Computed values

cubic FeMn (Pm-3m), Ni_Mn center, with 6.25% nickel | DFT (LDA) | electronic DOS in a window of about ±0.4 eV centered on the Fermi energy: 1.573 states/eV per atom | spin polarization near the Fermi level: 39.67 % | total magnetic moment per cell: 44.89 Bohr magnetons | highest spin moment of any atom: 1.618 Bohr magnetons
tungsten mononitride, (10-10)-oriented slab, thickness t ≈ 8 Å | DFT-r2SCAN | electronic DOS in a window of about ±0.2 eV centered on the Fermi energy: 0.469 states/eV per atom
tetragonal ordered Zr0.25Ti0.75O2 (I-42m) | DFT-PBEsol (remark: doubtful: the cell and its end members may not have kept one structure) | alloy formation enthalpy from the P42/nmc parent compounds ZrO2 and TiO2: -4.947 meV per atom
trigonal ordered InAs0.5Sb0.5 (P3m1), In_Sb× center, (0001)-oriented, in-plane biaxial strain of +1%, supercell size 36 atoms | HSEsol | highest spin moment of any atom: 0.000 Bohr magnetons
InSb, (100) film, about 8 Å thick, with P for the outermost Sb | DFT-PBE | vacuum work function: 4.41 eV
As2Se3 (C2/m), sheet, 1 layer | PET-OMAD-S (machine-learned potential) (remark: doubtful: it includes the strain energy of another functional's geometry) | enthalpy of formation: -0.09 eV atom⁻¹
spinel Sc2ZnO4 | DFT-PBEsol | Poisson's ratio ν_H in the Hill approximation: 0.297 | polycrystalline longitudinal elastic wave velocity v_l: 7.726 km/s | v_t (polycrystal): 4.152 km/s | Debye temperature (elastic): 606.2 K
hexagonal SrCuSb (P63/mmc), Se_Sb center, 1 out of 8 | DFT-r2SCAN (remark: doubtful) | ΔE_sub: -0.10 eV
SnScSbTe4, Sn_Sb× center in a sheet, 28-atom simulation cell | DFT (LDA) (remark: doubtful) | vacuum work function: 4.69 eV
C14 Cu2Cd, Ag_Cd center, with 25% silver | optB88-vdW | electronic DOS in a window of about ±0.4 eV centered on the Fermi energy: 0.341 states/eV per atom
rhombohedral TiZrNTe2 (R3m) | PBE+D3(BJ) | cell volume per atom: 19.3 A^3/atom
tetragonal IrPd2NiGe2 (P4/nmm), (100) facet, t_film = 5.6 Å | DFT-PBE (remark: doubtful: it includes the strain energy of another functional's geometry) | γ_surf: 1.38 J m⁻²
orthorhombic ordered Hf0.5Zr0.5O2 (Pmmn), (100) facet, t_film = 7.1 Å | DFT (LDA) | ionization potential (IP): 6.15 eV
hexagonal TiTaSi2 (P-6m2), Ta_Ti× center, pure-element reservoirs, 36-atom supercell | DFT-PBEsol (remark: doubtful) | formation energy E_f: 0.36 eV
rhombohedral LiVO2 (R-3m), (11-20) facet, t_film = 4.1 Å | AM05 | electronic DOS in a window of about ±0.2 eV centered on the Fermi energy: 0.227 states/eV per atom
monoclinic GaAlO3 (C2/m), Al_Ga× center, 30-atom simulation cell | DFT-PBEsol | mean outward relaxation of the nearest neighbours around the defect: -0.055 Å | maximum change in position of a host atom: 0.074 Å